First-principles data

Q: What does GFN1-xTB (tight binding) give for monoclinic In3P2As (Cm, #8) (Cm order with 44% unlike pairs)?
A: The energy relative to the Cm order with 50% unlike pairs is 2.162 meV/atom.

Q: What does r²SCAN+D3(BJ) give for monoclinic W4S5Se3 (Cm, #8) (Cm order with 40% unlike pairs)?
A: The energy relative to the Cm order with 50% unlike pairs is 3.042 meV/atom.

Q: What does PBE+D3(BJ) give for monoclinic W4S3Se5 (Cm, #8) (Cm order with 55% unlike pairs)?
A: The energy relative to the Cm order with 50% unlike pairs is -0.518 meV/atom.

Task: estimate the PBEsol result for MgZn2O3 (Cm) (Cm order with 44% unlike pairs).
Answer: energy relative to the Cm order with 50% unlike pairs 0.660 meV/atom

Task: estimate the PBEsol result for monoclinic Ga5Al3N8 (Cm, #8) (Cm order with 58% unlike pairs).
Answer: energy relative to the Cm order with 50% unlike pairs -1.809 meV/atom

Q: What does vdW-DF give for monoclinic InAl2Sb3 (Cm, #8) (remark: doubtful: it includes the strain energy of another functional's geometry)?
A: The energy relative to the Cm order with 50% unlike pairs is 7.685 meV/atom.